formula	system	functional	remark	result
InGaZnO4 with an amorphous structure	O atom (bonded to 2 In and 1 Zn; 2.91 Å from the defect) at an O vacancy holding two H (charge +2; as one H on metal and a hydroxyl; the missing O was bonded to 1 Ga and 3 Zn; nearest metals Zn at 1.8 Å, Zn at 1.9 Å, Zn at 2.7 Å, Ga at 3.1 Å and In at 3.4 Å)	HSE06 on r2SCAN geometries	such values missed their lab check; a learned potential made the glass	¹⁷O QCC (C_Q) 5.99 MHz
amorphous In-Ga-Zn oxide (In:Ga:Zn = 1:1:2)	O atom (bonded to 1 In and 3 Zn; 3.50 Å from the defect) at interstitial H (charge -1; as a hydroxyl; nearest metals Ga at 2.4 Å, In at 2.7 Å, In at 2.8 Å, Zn at 3.0 Å and In at 3.0 Å)	r2SCAN meta-GGA	such values missed their lab check; a learned potential made the glass; it may ionize in a larger cell; metals trap two of the electrons, and in HSE06 such forms are almost never as stable as charge +1; includes a lasting rearrangement of the glass	¹⁷O QCC (C_Q) 1.53 MHz; EFG asymmetry parameter η 0.72
amorphous In-Zn oxide (In:Zn = 2:1)	O atom (bonded to 3 In and 1 Zn; 2.80 Å from the defect) at interstitial H (charge -1; as H on metal; nearest metals Zn at 1.7 Å, In at 2.0 Å, Zn at 2.7 Å, In at 2.8 Å and In at 3.2 Å)	r2SCAN meta-GGA	such values missed their lab check; a learned potential made the glass; usually not the lowest form at this charge	¹⁷O QCC (C_Q) -1.99 MHz; EFG asymmetry parameter η 0.38
a-InGaZnO (In:Ga:Zn = 2:1:1)	O atom (bonded to 2 In and 1 Ga; 2.64 Å from the defect) at an O vacancy (charge 0; the missing O was bonded to 3 In and 1 Zn; nearest metals In at 1.8 Å, In at 2.0 Å, Zn at 2.1 Å, In at 2.6 Å and Ga at 3.3 Å)	HSE06 on r2SCAN geometries	such values missed their lab check; a learned potential made the glass	¹⁷O QCC (C_Q) 6.81 MHz
a-InGaZnO (In:Ga:Zn = 2:3:1)	O atom (bonded to 1 In and 2 Ga; to 1 In, 2 Ga and 1 Zn without the defect; 3.84 Å from the defect) at interstitial H (charge -1; as a hydroxyl; nearest metals Ga at 2.5 Å, In at 2.5 Å, Ga at 2.6 Å, Ga at 3.0 Å and Ga at 3.0 Å)	HSE06 on r2SCAN geometries	such values missed their lab check; a learned potential made the glass; it may ionize in a larger cell; metals trap two of the electrons, and in HSE06 such forms are almost never as stable as charge +1	¹⁷O QCC (C_Q) 4.56 MHz
amorphous In-Ga-Zn oxide (In:Ga:Zn = 3:1:2)	O atom (bonded to 1 In, 2 Ga and 1 Zn; 3.12 Å from the defect) at an O vacancy holding two H (charge +2; as one H on metal and a hydroxyl; the missing O was bonded to 2 In and 1 Ga; nearest metals In at 2.1 Å, In at 2.4 Å, Ga at 2.4 Å, Ga at 3.2 Å and Zn at 3.5 Å)	r2SCAN meta-GGA	such values missed their lab check; a learned potential made the glass	¹⁷O QCC (C_Q) -2.77 MHz; EFG asymmetry parameter η 0.76
amorphous In-Ga mixed oxide with a molar In-to-Ga ratio of 1:1	O atom (bonded to 4 In at 2.08 to 2.23 Å), defect-free, quenched sample 1	LAK on r2SCAN geometries	such values missed their lab check; a learned potential made the glass	¹⁷O QCC (C_Q) 1.18 MHz
amorphous Ga-Zn mixed oxide with a molar Ga-to-Zn ratio of 1:1	O atom (bonded to 2 Ga and 2 Zn at 1.84 to 2.46 Å), defect-free, quenched sample 1	r2SCAN meta-GGA	such values missed their lab check; a learned potential made the glass; the sign means little, as η is near 1	¹⁷O QCC (C_Q) 2.09 MHz; EFG asymmetry parameter η 0.98
amorphous In-Ga-Zn oxide (In:Ga:Zn = 1:2:1)	O atom (bonded to 2 In and 1 Ga; 3.92 Å from the defect) at interstitial H (charge +1; as a hydroxyl; nearest metals Ga at 2.4 Å, Zn at 2.7 Å, In at 2.7 Å, Ga at 2.8 Å and In at 3.0 Å)	LAK on r2SCAN geometries	such values missed their lab check; a learned potential made the glass	¹⁷O QCC (C_Q) 4.61 MHz
a-InGaZnO (In:Ga:Zn = 1:1:4)	O atom (bonded to 1 In and 3 Zn; 2.78 Å from the defect) at an O vacancy (charge +2; the missing O was bonded to 1 In and 3 Zn; nearest metals Zn at 1.9 Å, Zn at 2.1 Å, In at 2.2 Å, Zn at 2.5 Å and Zn at 3.6 Å)	LAK on r2SCAN geometries	such values missed their lab check; a learned potential made the glass	¹⁷O QCC (C_Q) -1.22 MHz
amorphous In-Ga mixed oxide with a molar In-to-Ga ratio of 3:1	O atom (bonded to 3 In and 1 Ga at 1.92 to 2.34 Å), defect-free, quenched sample 4	HSE06 on r2SCAN geometries	such values missed their lab check; a learned potential made the glass	¹⁷O QCC (C_Q) 2.95 MHz
amorphous Ga-Zn mixed oxide with a molar Ga-to-Zn ratio of 2:1	O atom (bonded to 2 Ga and 1 Zn; 2.42 Å from the defect) at an O vacancy holding one H (charge -1; as H on metal; the missing O was bonded to 2 Ga and 1 Zn; nearest metals Ga at 1.3 Å, Ga at 2.0 Å, Zn at 2.1 Å, Ga at 3.1 Å and Ga at 3.3 Å)	HSE06 on r2SCAN geometries	such values missed their lab check; a learned potential made the glass; metals trap two of the electrons, and in HSE06 such forms are almost never as stable as charge +1	¹⁷O QCC (C_Q) 4.42 MHz
amorphous In-Zn mixed oxide with a molar In-to-Zn ratio of 1:3	O atom (bonded to 1 In and 3 Zn; 2.86 Å from the defect) at an O vacancy holding one H (charge +1; as H on metal; the missing O was bonded to 2 In and 1 Zn; nearest metals Zn at 1.8 Å, In at 2.1 Å, Zn at 2.7 Å, In at 2.7 Å and Zn at 2.9 Å)	HSE06 on r2SCAN geometries	such values missed their lab check; a learned potential made the glass; includes a lasting rearrangement of the glass	¹⁷O QCC (C_Q) 2.89 MHz
amorphous In-Ga oxide (In:Ga = 1:2)	O atom (bonded to 1 In and 3 Ga; to 3 Ga without the defect; 3.36 Å from the defect) at an O vacancy (charge 0; the missing O was bonded to 1 In and 3 Ga; nearest metals In at 1.8 Å, Ga at 1.9 Å, Ga at 2.3 Å, Ga at 2.3 Å and Ga at 3.2 Å)	LAK on r2SCAN geometries	such values missed their lab check; a learned potential made the glass	¹⁷O QCC (C_Q) 2.23 MHz
a-InGaZnO (In:Ga:Zn = 2:1:2)	O atom (bonded to 2 In and 2 Zn; to 2 In and 1 Zn without the defect; 2.98 Å from the defect) at an O vacancy holding one H (charge -1; as H on metal; the missing O was bonded to 1 In, 1 Ga and 2 Zn; nearest metals Ga at 1.5 Å, In at 1.9 Å, Zn at 2.2 Å, In at 3.0 Å and In at 3.6 Å)	r2SCAN meta-GGA	such values missed their lab check; a learned potential made the glass; metals trap two of the electrons, and in HSE06 such forms are almost never as stable as charge +1	¹⁷O QCC (C_Q) -2.54 MHz; EFG asymmetry parameter η 0.15
amorphous Ga-Zn mixed oxide with a molar Ga-to-Zn ratio of 1:2	O atom (bonded to 2 Ga and 2 Zn; 3.01 Å from the defect) at an O vacancy holding two H (charge +2; as one H on metal and a hydroxyl; the missing O was bonded to 2 Ga and 1 Zn; nearest metals Ga at 1.8 Å, Ga at 1.9 Å, Zn at 2.3 Å, Zn at 2.7 Å and Zn at 3.6 Å)	r2SCAN meta-GGA	such values missed their lab check; a learned potential made the glass	¹⁷O QCC (C_Q) 2.65 MHz; EFG asymmetry parameter η 0.64
a-InGaZnO (In:Ga:Zn = 5:1:6)	O atom (bonded to 2 In and 1 Zn; 3.66 Å from the defect) at an O vacancy (charge +2; the missing O was bonded to 2 In and 2 Zn; nearest metals In at 2.2 Å, Zn at 2.2 Å, Zn at 2.2 Å, In at 2.3 Å and Zn at 3.6 Å)	HSE06 on r2SCAN geometries	such values missed their lab check; a learned potential made the glass; includes a lasting rearrangement of the glass; the sign means little, as η is near 1	¹⁷O QCC (C_Q) 3.52 MHz
amorphous In-Ga-Zn oxide (In:Ga:Zn = 1:3:2)	O atom (bonded to 2 In and 1 Ga; 3.19 Å from the defect) at an O vacancy holding one H (charge -1; as H on metal; the missing O was bonded to 1 In, 1 Ga and 1 Zn; nearest metals Zn at 1.5 Å, Ga at 1.6 Å, In at 2.4 Å, Ga at 3.1 Å and Zn at 3.3 Å)	LAK on r2SCAN geometries	such values missed their lab check; a learned potential made the glass; the structure isn't a minimum in HSE06; metals trap two of the electrons, and in HSE06 such forms are almost never as stable as charge +1	¹⁷O QCC (C_Q) 4.72 MHz
In2O3 with an amorphous structure	O atom (bonded to 3 In; to 4 In without the defect; 3.16 Å from the defect) at an O vacancy (charge +2; the missing O was bonded to 3 In; nearest metals In at 2.1 Å, In at 2.5 Å, In at 3.3 Å, In at 3.4 Å and In at 3.5 Å)	HSE06 on r2SCAN geometries	such values missed their lab check; a learned potential made the glass; includes a lasting rearrangement of the glass	¹⁷O QCC (C_Q) -3.05 MHz